Simulation summary

We ran PBEsol on tetragonal NiInSn [I4/mmm] and found that its DOS near E_F (about ±0.2 eV) is 0.397 states/eV per atom, its isotropic shear modulus μ (Hill approximation) is 41.26 GPa, its VRH-averaged elastic modulus E is 107.0 GPa, its elastic modulus C11 is 140.8 GPa, its elastic modulus C12 is 59.31 GPa and its elastic modulus C13 is 49.66 GPa.